compound, case, method, remark, "core-level Pt 4f7/2 binding energy (from the Fermi level, calibrated to one measured line) [eV]", core-level Pt 4f7/2 binding-energy shift (relative to the substrate's own line) [eV]
pristine platinum (111) substrate, "surface Pt atom (bonded to H and 9 Pt, and to B of the adsorbate; 0.1 Å above the adsorbate-free surface's top heavy atom; one of 2 alike) beside reacted B2H6 (split into B2H3 (on Pt) and 3 × H (on Pt)), adsorbate coverage of 0.94 per nm²", PBEsol ΔSCF on r²SCAN+rVV10 geometries, "its lab check passed, but had no case like this; other products may be lower", 71.47, 0.41